Relaxed structures from a DFT study of Ge on Si's site near the interface of pseudomorphic Si0.5Ge0.5 on Si(001)

They can include metastable forms and reference structures, such as a clean host or a free molecule. Learned potentials proposed many of the starting structures, and made any amorphous part.

A periodic cell (Ge61Si179), relaxed in r2SCAN:
240
Lattice="12.174 0 0 0 12.174 0 0 0 33.1968" pbc="T T T"
Ge 7.905 0.596 0.702
Si 11.586 1.819 0.686
Si 3.041 3.023 0.741
Si 6.67 4.266 0.683
Ge 10.341 5.472 0.678
Ge 1.83 6.672 0.726
Si 5.461 7.965 0.699
Ge 9.113 9.162 0.712
Ge 0.624 10.312 0.711
Si 4.264 11.573 0.736
Ge 0.021 0.021 2.12
Si 3.649 1.209 2.12
Ge 7.247 2.453 2.117
Ge 10.993 3.629 2.108
Si 2.411 4.818 2.12
Ge 6.071 6.11 2.062
Ge 9.782 7.317 2.138
Si 1.225 8.498 2.133
Si 4.889 9.763 2.105
Si 8.477 10.962 2.135
Si 1.859 0.615 3.521
Si 5.442 1.793 3.524
Ge 9.123 3.043 3.527
Si 0.623 4.259 3.526
Ge 4.226 5.477 3.506
Ge 7.896 6.73 3.533
Si 11.632 7.881 3.525
Ge 3.053 9.15 3.516
Si 6.678 10.364 3.517
Ge 10.315 11.558 3.514
Si 6.077 0 4.905
Ge 1.22 2.429 4.946
Ge 4.859 3.621 4.947
Si 0.02 6.066 4.893
Si 3.644 7.307 4.906
Si 7.283 8.564 4.901
Ge 10.989 9.703 4.91
Si 2.463 11.005 4.909
Ge 9.721 1.213 4.994
Ge 8.494 4.874 4.968
Si 7.847 0.618 6.33
Ge 10.39 5.479 6.349
Ge 1.841 6.662 6.314
Ge 5.471 7.905 6.292
Ge 9.118 9.092 6.324
Ge 0.641 10.42 6.335
Si 4.263 11.598 6.28
Si 11.572 1.818 6.375
Si 3.034 3.057 6.365
Si 6.683 4.221 6.355
Ge 3.655 1.218 7.744
Si 7.261 2.416 7.717
Si 10.988 3.628 7.726
Si 2.46 4.851 7.746
Ge 1.202 8.525 7.736
Ge 4.85 9.779 7.699
Ge 8.547 10.99 7.723
Si 0.005 0.041 7.782
Ge 6.08 6.054 7.752
Si 9.717 7.281 7.756
Si 5.482 1.866 9.144
Ge 9.126 3.018 9.077
Si 4.243 5.444 9.147
Si 7.919 6.695 9.121
Ge 6.697 10.37 9.147
Si 10.379 11.551 9.137
Si 1.817 0.622 9.157
Ge 0.626 4.241 9.155
Ge 11.524 7.905 9.176
Ge 3.034 9.154 9.175
Ge 9.736 1.185 10.547
Si 4.833 3.642 10.533
Ge 8.514 4.872 10.514
Si 10.916 9.756 10.547
Si 2.403 11 10.531
Ge 6.106 0.063 10.571
Si 1.264 2.418 10.568
Si 0.032 6.079 10.556
Ge 3.659 7.264 10.574
Ge 7.312 8.499 10.559
Ge 6.666 4.223 11.949
Ge 10.37 5.492 11.939
Si 9.124 9.186 11.949
Ge 0.587 10.366 11.928
Ge 4.215 11.605 11.946
Si 7.934 0.62 12.001
Ge 11.602 1.808 11.964
Si 3.051 3.049 11.954
Si 1.819 6.64 11.958
Si 5.489 7.883 11.958
Si 3.647 1.26 13.348
Ge 1.217 8.486 13.332
Ge 4.883 9.725 13.328
Si 8.558 10.981 13.348
Si 7.331 2.424 13.369
Ge 10.957 3.655 13.402
Si 2.43 4.851 13.353
Ge 6.057 6.08 13.402
Ge 9.693 7.345 13.352
Si 12.16 12.153 13.377
Ge 1.827 0.617 14.736
Si 10.359 11.556 14.745
Ge 5.482 1.833 14.768
Si 9.099 3.063 14.769
Si 0.635 4.274 14.753
Si 4.21 5.456 14.78
Si 7.909 6.67 14.776
Ge 11.541 7.947 14.793
Ge 3.061 9.079 14.783
Ge 6.73 10.376 14.755
Ge 9.728 1.216 16.145
Ge 1.218 2.467 16.184
Si 4.858 3.675 16.162
Si 8.517 4.871 16.151
Ge 0.009 6.069 16.184
Si 3.653 7.252 16.187
Ge 7.314 8.495 16.181
Si 10.943 9.785 16.178
Ge 2.441 10.952 16.192
Si 6.08 12.173 16.179
Si 7.897 0.575 17.536
Si 6.682 4.298 17.508
Si 11.552 1.831 17.567
Si 3.075 3.058 17.564
Si 10.321 5.456 17.551
Si 1.845 6.697 17.575
Si 5.453 7.899 17.557
Si 9.155 9.136 17.561
Si 0.58 10.354 17.562
Si 4.285 11.572 17.568
Si 12.162 0.005 18.922
Si 3.652 1.22 18.921
Ge 7.295 2.443 18.903
Si 10.95 3.652 18.926
Si 2.447 4.871 18.93
Si 6.086 6.089 18.916
Si 9.747 7.298 18.909
Si 1.21 8.526 18.916
Si 4.864 9.733 18.916
Si 8.515 10.948 18.919
Si 1.819 0.611 20.275
Si 5.454 1.823 20.302
Si 9.143 3.051 20.3
Si 0.611 4.262 20.277
Si 4.268 5.477 20.288
Si 7.916 6.698 20.271
Si 11.566 7.904 20.279
Si 3.036 9.137 20.278
Si 6.69 10.338 20.279
Si 10.337 11.569 20.281
Si 9.734 1.216 21.65
Si 1.213 2.435 21.64
Si 8.521 4.877 21.645
Si 0.001 6.084 21.643
Si 3.65 7.308 21.639
Si 7.304 8.517 21.641
Si 10.95 9.736 21.635
Si 2.429 10.96 21.64
Si 6.082 12.167 21.642
Si 4.865 3.654 21.655
Si 7.906 0.605 23.004
Si 11.563 1.825 23.005
Si 3.035 3.045 23.006
Si 6.696 4.262 23.006
Si 10.348 5.481 23.005
Si 1.826 6.696 23.002
Si 5.476 7.913 23.001
Si 9.129 9.128 23.001
Si 0.602 10.348 22.998
Si 4.256 11.564 23.003
Si 12.17 -0.001 24.364
Si 3.648 1.218 24.362
Si 7.302 2.433 24.364
Si 10.953 3.652 24.364
Si 2.429 4.871 24.366
Si 6.083 6.087 24.365
Si 9.738 7.305 24.366
Si 1.212 8.523 24.36
Si 4.866 9.738 24.362
Si 8.518 10.954 24.363
Si 1.823 0.61 25.722
Si 5.474 1.825 25.721
Si 9.129 3.041 25.725
Si 0.603 4.265 25.726
Si 4.257 5.476 25.724
Si 7.911 6.694 25.725
Si 11.563 7.916 25.726
Si 3.039 9.13 25.72
Si 6.691 10.345 25.722
Si 10.343 11.565 25.725
Si 9.736 1.216 27.088
Si 1.215 2.439 27.083
Si 4.868 3.65 27.084
Si 8.518 4.866 27.086
Si 12.169 6.09 27.089
Si 3.645 7.303 27.08
Si 7.3 8.519 27.084
Si 10.952 9.741 27.088
Si 2.432 10.958 27.079
Si 6.083 12.172 27.08
Si 7.905 0.607 28.444
Si 11.566 1.827 28.445
Si 3.042 3.045 28.444
Si 6.693 4.255 28.447
Si 10.343 5.477 28.448
Si 1.823 6.7 28.447
Si 5.471 7.906 28.438
Si 9.123 9.131 28.447
Si 0.609 10.353 28.441
Si 4.256 11.565 28.44
Si 0.009 0.004 29.806
Si 3.648 1.217 29.803
Si 7.296 2.427 29.811
Si 10.957 3.65 29.808
Si 2.437 4.873 29.805
Si 6.077 6.081 29.803
Si 9.727 7.302 29.806
Si 1.215 8.531 29.804
Si 4.865 9.734 29.793
Si 8.515 10.96 29.808
Si 1.834 0.606 31.177
Si 5.463 1.827 31.173
Si 9.128 3.036 31.164
Si 0.617 4.254 31.164
Si 4.257 5.479 31.177
Si 7.896 6.695 31.165
Si 11.558 7.918 31.153
Si 3.046 9.133 31.164
Si 6.681 10.348 31.159
Si 10.353 11.572 31.156
Si 9.764 1.22 32.526
Si 1.234 2.434 32.54
Si 4.844 3.647 32.545
Si 8.484 4.854 32.512
Si 0.004 6.091 32.495
Si 3.666 7.318 32.529
Si 7.276 8.523 32.52
Si 10.953 9.746 32.506
Si 2.47 10.957 32.536
Si 6.054 12.164 32.522

A periodic cell (Ge61Si179), relaxed in HSE06:
240
Lattice="12.174 0 0 0 12.174 0 0 0 33.1968" pbc="T T T"
Ge 7.907 0.597 0.692
Si 11.59 1.819 0.675
Si 3.043 3.022 0.733
Si 6.671 4.267 0.671
Ge 10.343 5.472 0.668
Ge 1.833 6.67 0.717
Si 5.463 7.969 0.689
Ge 9.115 9.164 0.704
Ge 0.627 10.311 0.702
Si 4.267 11.574 0.728
Ge 0.024 0.022 2.113
Si 3.651 1.208 2.112
Ge 7.247 2.455 2.109
Ge 10.996 3.629 2.1
Si 2.412 4.815 2.112
Ge 6.072 6.112 2.052
Ge 9.786 7.319 2.131
Si 1.228 8.497 2.126
Si 4.893 9.766 2.097
Si 8.477 10.963 2.128
Si 1.863 0.617 3.514
Si 5.441 1.791 3.518
Ge 9.125 3.044 3.522
Si 0.625 4.259 3.521
Ge 4.228 5.476 3.499
Ge 7.897 6.732 3.527
Si 11.637 7.88 3.519
Ge 3.056 9.152 3.509
Si 6.679 10.366 3.511
Ge 10.315 11.558 3.509
Si 6.078 0 4.899
Ge 1.222 2.429 4.943
Ge 4.859 3.619 4.943
Si 0.024 6.066 4.887
Si 3.645 7.307 4.9
Si 7.283 8.567 4.895
Ge 10.993 9.702 4.906
Si 2.466 11.009 4.904
Ge 9.721 1.214 4.993
Ge 8.494 4.875 4.966
Si 7.843 0.619 6.327
Ge 10.394 5.479 6.347
Ge 1.843 6.662 6.311
Ge 5.472 7.905 6.289
Ge 9.119 9.092 6.321
Ge 0.645 10.425 6.334
Si 4.265 11.601 6.275
Si 11.574 1.817 6.375
Si 3.034 3.058 6.365
Si 6.683 4.219 6.354
Ge 3.656 1.218 7.744
Si 7.259 2.415 7.716
Si 10.991 3.627 7.725
Si 2.462 4.851 7.747
Ge 1.201 8.526 7.735
Ge 4.851 9.781 7.697
Ge 8.549 10.991 7.721
Si 0.007 0.043 7.785
Ge 6.08 6.052 7.752
Si 9.717 7.28 7.756
Si 5.483 1.868 9.146
Ge 9.127 3.016 9.075
Si 4.243 5.442 9.15
Si 7.92 6.695 9.121
Ge 6.699 10.373 9.149
Si 10.381 11.552 9.138
Si 1.818 0.624 9.16
Ge 0.629 4.239 9.157
Ge 11.524 7.905 9.179
Ge 3.034 9.155 9.177
Ge 9.738 1.184 10.55
Si 4.832 3.642 10.535
Ge 8.514 4.871 10.515
Si 10.914 9.758 10.55
Si 2.402 11.003 10.533
Ge 6.108 0.067 10.576
Si 1.267 2.417 10.573
Si 0.035 6.079 10.56
Ge 3.659 7.263 10.578
Ge 7.313 8.499 10.562
Ge 10.371 5.494 11.944
Ge 0.586 10.367 11.932
Si 7.936 0.622 12.009
Ge 11.604 1.807 11.97
Si 3.052 3.051 11.959
Ge 6.666 4.222 11.953
Si 1.82 6.637 11.964
Si 5.491 7.882 11.964
Si 9.124 9.19 11.954
Ge 4.213 11.608 11.95
Ge 1.218 8.485 13.337
Ge 4.885 9.726 13.334
Si 3.648 1.263 13.354
Si 7.334 2.425 13.377
Ge 10.958 3.656 13.41
Si 2.432 4.85 13.36
Ge 6.056 6.078 13.411
Ge 9.692 7.348 13.359
Si 8.561 10.983 13.355
Si 12.161 12.152 13.384
Ge 1.828 0.619 14.744
Ge 5.483 1.835 14.777
Si 9.098 3.065 14.779
Si 0.638 4.276 14.761
Si 4.207 5.455 14.79
Si 7.909 6.669 14.785
Ge 11.541 7.95 14.803
Ge 3.063 9.077 14.792
Ge 6.733 10.377 14.763
Si 10.36 11.556 14.753
Si 6.081 -0.001 16.19
Ge 9.729 1.216 16.154
Ge 1.22 2.469 16.195
Si 4.859 3.678 16.172
Si 8.518 4.872 16.16
Ge 0.011 6.07 16.195
Si 3.654 7.25 16.198
Ge 7.316 8.495 16.192
Si 10.943 9.789 16.189
Ge 2.443 10.952 16.203
Si 7.897 0.573 17.546
Si 6.682 4.301 17.516
Si 11.553 1.832 17.579
Si 3.079 3.06 17.576
Si 10.321 5.455 17.561
Si 1.848 6.698 17.587
Si 5.452 7.899 17.568
Si 9.157 9.137 17.573
Si 0.58 10.355 17.573
Si 4.288 11.573 17.579
Si 12.163 0.006 18.932
Si 3.654 1.222 18.931
Ge 7.296 2.444 18.911
Si 10.951 3.653 18.936
Si 2.45 4.872 18.94
Si 6.088 6.09 18.925
Si 9.75 7.298 18.918
Si 1.212 8.528 18.925
Si 4.866 9.734 18.925
Si 8.517 10.948 18.928
Si 1.821 0.612 20.283
Si 5.454 1.824 20.311
Si 9.146 3.052 20.309
Si 0.613 4.263 20.284
Si 4.271 5.478 20.297
Si 7.919 6.699 20.279
Si 11.568 7.905 20.287
Si 3.037 9.138 20.285
Si 6.692 10.339 20.287
Si 10.338 11.57 20.289
Si 1.215 2.436 21.645
Si 0.004 6.084 21.649
Si 3.653 7.31 21.644
Si 7.306 8.518 21.647
Si 10.953 9.737 21.64
Si 2.432 10.962 21.646
Si 6.084 12.167 21.648
Si 9.736 1.216 21.656
Si 4.867 3.656 21.662
Si 8.523 4.879 21.651
Si 7.909 0.606 23.008
Si 11.565 1.826 23.008
Si 3.037 3.047 23.01
Si 6.699 4.263 23.01
Si 10.35 5.482 23.009
Si 1.829 6.697 23.006
Si 5.478 7.914 23.005
Si 9.131 9.129 23.005
Si 0.604 10.349 23.002
Si 4.258 11.564 23.007
Si 12.172 0 24.366
Si 3.651 1.219 24.363
Si 7.305 2.434 24.366
Si 10.956 3.653 24.366
Si 2.432 4.872 24.368
Si 6.086 6.088 24.367
Si 9.741 7.306 24.368
Si 1.215 8.524 24.362
Si 4.868 9.738 24.364
Si 8.521 10.955 24.365
Si 1.825 0.612 25.722
Si 5.477 1.826 25.721
Si 9.132 3.041 25.725
Si 0.606 4.266 25.726
Si 4.26 5.477 25.724
Si 7.914 6.695 25.725
Si 11.566 7.917 25.727
Si 3.042 9.131 25.72
Si 6.694 10.345 25.722
Si 10.345 11.566 25.725
Si 6.086 -0.001 27.078
Si 9.74 1.217 27.087
Si 1.218 2.44 27.081
Si 4.871 3.65 27.082
Si 8.521 4.866 27.084
Si 12.172 6.091 27.087
Si 3.648 7.304 27.078
Si 7.303 8.52 27.082
Si 10.954 9.742 27.086
Si 2.436 10.959 27.076
Si 7.908 0.608 28.44
Si 11.57 1.828 28.441
Si 3.045 3.046 28.44
Si 6.696 4.255 28.444
Si 10.346 5.478 28.444
Si 1.826 6.701 28.443
Si 5.474 7.906 28.434
Si 9.125 9.132 28.444
Si 0.612 10.354 28.436
Si 4.259 11.566 28.436
Si 0.013 0.005 29.8
Si 3.651 1.218 29.796
Si 7.299 2.427 29.806
Si 10.96 3.651 29.802
Si 2.44 4.874 29.799
Si 6.079 6.081 29.797
Si 9.729 7.303 29.8
Si 1.218 8.533 29.797
Si 4.868 9.734 29.786
Si 8.518 10.961 29.802
Si 11.56 7.919 31.144
Si 10.356 11.574 31.147
Si 1.838 0.606 31.17
Si 5.465 1.828 31.166
Si 9.131 3.036 31.156
Si 0.621 4.254 31.156
Si 4.26 5.48 31.17
Si 7.897 6.695 31.157
Si 3.05 9.134 31.155
Si 6.683 10.349 31.15
Si 9.768 1.221 32.517
Si 1.238 2.435 32.531
Si 4.845 3.647 32.536
Si 8.484 4.854 32.501
Si 0.006 6.091 32.483
Si 3.669 7.32 32.52
Si 7.277 8.524 32.51
Si 10.955 9.747 32.495
Si 2.475 10.958 32.527
Si 6.055 12.164 32.512
